## rhombohedral Sn7Si2C (space group R3m)
GGA-PBEsol results
cell volume per atom: 28.1 Å³/atom